Simulation summary

According to r2SCAN, the W_Cu + H_i defect complex in cubic Cu (copper) [#225] (108-site supercell, pair separation 3.23 Å, 3 common host neighbors, H coordinated by 6 Cu) has a minimum H-Cu distance of 1.79 Å.